PbZn2O3 (Immm, No. 71), at 2.5 GPa by TASK (remark: doubtful) -> hole effective mass mh* harmonically averaged over directions 0.922 m₀